{"compound": "Pu2C3-type Yb₂C₃", "method": "r2SCAN", "real part of the relative permittivity at 633 nm": -4.0, "imaginary relative permittivity (2nk) at 633 nm": 13}
{"compound": "C-type RhP₃O₉", "method": "r2SCAN", "elastic tensor component C11 [GPa]": 138, "elastic tensor component C12 [GPa]": 51.0, "elastic tensor component C13 [GPa]": 31.9, "elastic tensor component C22 [GPa]": 126, "elastic tensor component C23 [GPa]": 45.3, "elastic tensor component C33 [GPa]": 98.8}
{"compound": "NbS2Br2", "space_group": "P-1", "method": "r2SCAN+rVV10", "E_f [eV/atom]": -1.01}
{"compound": "4H-BaSrMn₂O₆", "method": "r2SCAN+U", "elastic tensor component C11 [GPa]": 253, "elastic tensor component C12 [GPa]": 77.3, "elastic tensor component C13 [GPa]": 67.3, "elastic tensor component C33 [GPa]": 308, "elastic tensor component C44 [GPa]": 74.8}
{"compound": "calcium manganese oxide CaMnO₂", "space_group": "Pmmn", "method": "r2SCAN+U", "Mn 3d PDOS per atom integrated over occupied states": 5.2, "band center ε_3d − E_VBM of occupied Mn states [eV]": -2.69, "O 2p PDOS per atom integrated over occupied states": 5.3, "band center ε_2p − E_VBM of occupied O states [eV]": -3.03}
{"compound": "LaMnOTe2", "space_group": "C2/m", "method": "r2SCAN", "nearest-neighbour Mn–O distance [Å]": 2.21, "nearest-neighbour La–O distance [Å]": 2.38, "nearest-neighbour Mn–Te distance [Å]": 2.75}
{"compound": "Ba-Mg-Pt compound Ba₂MgPt", "space_group": "R3m", "method": "r2SCAN+rVV10", "bulk modulus K [GPa]": 19}
{"compound": "calcium titanium sulfide CaTi₈S₁₆", "space_group": "P-3m1", "method": "r2SCAN+rVV10", "CIE L*": 68, "CIE a*": -6, "CIE 1976 b* coordinate": 17, "C*_ab": 18}
{"compound": "Sr3PaV2O9", "space_group": "P1", "method": "r2SCAN+U shifted to the HSE06 gap", "calculated excess of the optical onset over the energy gap [eV]": 0.07, "direct absorption edge (α = 10 μm⁻¹) [eV]": 1.96, "α_dir(589 nm) [per μm]": 30, "theoretical maximum power conversion efficiency of a 0.5 μm thick solar cell from direct absorption [%]": 23.2}
{"compound": "Ti-Mn-Ag compound Ti₅Mn₄Ag", "space_group": "P4/mmm", "method": "r2SCAN", "mean Bader effective charge Q_B of Ti [e]": 1.12, "mean Bader effective charge Q_B of Mn [e]": -1.18, "mean Bader effective charge Q_B of Ag [e]": -0.91}
{"compound": "Ti-Rh-Pt compound Ti₂RhPt", "space_group": "C2/m", "method": "r2SCAN", "Ti 3d PDOS per atom integrated over occupied states": 2.8, "titanium 3d band centre (filled states only, Fermi level at zero) [eV]": -2.19, "Rh 4d PDOS per atom integrated over occupied states": 8.3, "rhodium 4d band centre (filled states only, Fermi level at zero) [eV]": -3.04, "Pt 5d PDOS per atom integrated over occupied states": 8.9, "platinum 5d band centre (filled states only, Fermi level at zero) [eV]": -4.29}
{"compound": "La₄GeSi₃", "space_group": "Cm", "method": "r2SCAN", "mean atomic volume [Å3/atom]": 26.1}
{"compound": "KGeF₃", "space_group": "P2₁/m", "method": "r2SCAN+rVV10", "nearest-neighbour Ge–F distance [Å]": 1.84, "nearest-neighbour K–F distance [Å]": 2.67}
{"compound": "Sr-Ca-La compound Sr₂Ca₄La", "space_group": "P3m1", "method": "r2SCAN", "Fermi-level density of states [per eV per atom]": 0.52}
{"compound": "Rh5Zn4Ge", "space_group": "P4/mmm", "method": "r2SCAN", "optical absorption per unit volume of a small spherical particle in water between 400 and 700 nm [μm²/μm³]": 18, "optical absorption per unit volume of a small spherical particle in water between 700 and 1350 nm [μm²/μm³]": 6.9}
{"compound": "barium bismuth oxide BaBi₂O₆", "space_group": "Fddd", "method": "r2SCAN", "electric field gradient V_zz at Ba [×10²¹ V/m²]": -6.54, "Ba quadrupolar asymmetry parameter η_Q": 0.46, "absolute value of eQV_zz/h at the barium nucleus [MHz]": 37.3, "highest ν_NQR(Ba) [MHz]": 19.3, "electric field gradient V_zz at Bi [×10²¹ V/m²]": 14.1, "Bi quadrupolar asymmetry parameter η_Q": 0.75}
{"compound": "Sc2Rh3Si", "space_group": "P63/mmc", "method": "r2SCAN", "electric field gradient V_zz at Si [×10²¹ V/m²]": -2.91, "Si quadrupolar asymmetry parameter η_Q": 0.00}
{"compound": "Y-Pd-Sn compound Y₄Pd₃Sn", "space_group": "Pmm2", "method": "r2SCAN", "imaginary part of the interband dielectric function at 0.5 eV": 38, "imaginary part of the interband dielectric function at 0.75 eV": 29, "imaginary part of the interband dielectric function at 1 eV": 34, "imaginary part of the interband dielectric function at 1.25 eV": 26, "imaginary part of the interband dielectric function at 1.5 eV": 22, "imaginary part of the interband dielectric function at 2 eV": 13}
{"compound": "strontium iridium oxide Sr₂Ir₃O₈", "space_group": "C2/m", "method": "r2SCAN", "⟨V_Bader⟩(Sr) [Å^3]": 17.8, "⟨V_Bader⟩(Ir) [Å^3]": 13.4, "⟨V_Bader⟩(O) [Å^3]": 13.3}
{"compound": "Rh-Zn-In compound RhZnIn₂", "space_group": "P6₃/mmc", "method": "r2SCAN", "unscreened Drude plasma frequency ħω_p [eV]": 5.14, "minimum unscreened ħω_p over polarizations [eV]": 3.80, "ħω of the lowest plasmon [eV]": 12.90, "solar absorptance α_s (opaque) [%]": 46, "T_lum (film thickness 10 nm) [%]": 23, "hyperbolic bandwidth [eV]": 0.00}
{"compound": "Zr2Co2Si", "space_group": "Cmmm", "method": "r2SCAN", "mean Bader effective charge Q_B of Zr [e]": 1.44, "mean Bader effective charge Q_B of Co [e]": -1.09, "mean Bader effective charge Q_B of Si [e]": -0.70}
{"compound": "Mg2HgZnS4", "space_group": "I-42m", "method": "r2SCAN", "linear pressure coefficient of E_g [meV/GPa]": 50.9, "calculated band-gap deformation potential dE_g/d ln V [eV]": -3.23, "calculated direct-gap volume deformation potential a_V [eV]": -3.23, "bulk modulus −V(∂P/∂V) [GPa]": 63.5}
{"compound": "GeOSe", "space_group": "P-4", "method": "HSE06", "calculated smallest valence-to-conduction band separation at the same k-point [eV]": 2.73, "calculated band gap including spin-orbit coupling [eV]": 2.67}
{"compound": "sodium aluminum phosphide Na₃AlP₂", "space_group": "Ibam", "method": "r2SCAN", "electric field gradient V_zz at Al [×10²¹ V/m²]": -0.114, "Al quadrupolar asymmetry parameter η_Q": 0.07, "absolute value of eQV_zz/h at the aluminum nucleus [MHz]": 0.405, "highest ν_NQR(Al) [MHz]": 0.121, "electric field gradient V_zz at P [×10²¹ V/m²]": -2.90, "P quadrupolar asymmetry parameter η_Q": 0.12}